According to r²SCAN, PdInSn (F$\bar{4}$3m, #216) has an ω$_{p}$ of 7.20 eV, an RMS Fermi velocity of 11.4 ×10⁵ m/s and a figure of merit ρ$_{0λ}$ of 11.4 ×10⁻¹⁶ Ω m².